Computed values

[PBEsol+D3] HgZnSeTe (P3m1), neutral Hg interstitial, 36-atom cell (remark: doubtful): net spin moment of the cell = 0.243 μB, largest spin moment on one atom = 0.049 μB
[rev-vdW-DF2] SnSSe (P3m1, No. 156), P dopant on a Se site (site 1 of 5), 6.67% P (remark: doubtful: the moment doesn't fit the electron count, so bands are partly filled on this k-mesh): net spin moment of the cell = 0.756 μB, largest spin moment on one atom = 0.101 μB
[DFT (LDA)] Ge5Si7 (P3m1, No. 156), neutral Ge-site vacancy (site 1 of 5), 36-atom cell (remark: doubtful): net spin moment of the cell = 0.489 μB, largest spin moment on one atom = 0.076 μB
[DFT (PBE)] Na2GeO3 (sodium metagermanate) (Cm, No. 8), Sb dopant on a Ge site, 1 in 6: net spin moment of the cell = 1 μB, largest spin moment on one atom = 0.255 μB
[DFT (PBE)] vacancy-ordered double perovskite rubidium hexachlorotitanate(IV) (Fm-3m, No. 225), Ga dopant on a Ti site, 1 in 4 (remark: doubtful): net spin moment of the cell = 0.500 μB, largest spin moment on one atom = 0.046 μB
[r2SCAN+rVV10] MnCr2O4 (manganese(II) chromite) (I41md, No. 109), S dopant on an O site (site 1 of 2), 1 in 16: net spin moment of the cell = 0.000 μB, largest spin moment on one atom = 4.387 μB
[B3LYP] InAlPSb (R3m, No. 160), neutral In-site vacancy, 28-atom cell (remark: doubtful): net spin moment of the cell = 3 μB
[vdW-DF2] CaMgF4 (P4/mmm, No. 123), Ag dopant on a Ca site, 1 in 4: net spin moment of the cell = 1 μB, largest spin moment on one atom = 0.563 μB
[DFT (PBE)] rutile GeO2 (P42/mnm), neutral F interstitial, 24-atom cell: net spin moment of the cell = 1 μB, largest spin moment on one atom = 0.553 μB
[AM05] Zr4PtPd3Si4 (Pm, No. 6), vanadium dopant on a Zr site (site 2 of 4), 1 in 8 (remark: doubtful: the moment doesn't fit the electron count, so bands are partly filled on this k-mesh): net spin moment of the cell = 0.763 μB, largest spin moment on one atom = 0.795 μB
[DFT (LDA)] 2-manganese tetraphosphide, Fe dopant on a Mn site, 25% Fe (remark: doubtful: the moment doesn't fit the electron count, so bands are partly filled on this k-mesh): net spin moment of the cell = 0.801 μB, largest spin moment on one atom = 0.535 μB
[DFT (LDA)] Ga6P5As (P3m1, No. 156), neutral P-site vacancy (site 3 of 5), 36-atom cell (remark: doubtful): net spin moment of the cell = 0.434 μB, largest spin moment on one atom = 0.086 μB
[DFT (PBE)] InGaAlP3 (P3m1), Cd substituting for In, 1 in 4 (remark: doubtful: the moment doesn't fit the electron count, so bands are partly filled on this k-mesh): net spin moment of the cell = 0.551 μB, largest spin moment on one atom = 0.057 μB
[PBE+D3(BJ)] K3Cl2Br (P-6m2, No. 187), neutral K-site vacancy (next to 3 Br and 3 Cl), 24-atom cell: net spin moment of the cell = 1 μB, largest spin moment on one atom = 0.243 μB
[RPBE+D3] Mg3S2Te (P3m1, No. 156), Sb dopant on a Mg site (next to 1 S and 3 Te), 1 in 12 (remark: doubtful: the moment doesn't fit the electron count, so bands are partly filled on this k-mesh): net spin moment of the cell = 0.662 μB, largest spin moment on one atom = 0.170 μB
[DFT (PBEsol)] 3R-CuRhO2, Ni dopant on a Cu site, 1 in 7: net spin moment of the cell = 0.934 μB, largest spin moment on one atom = 0.454 μB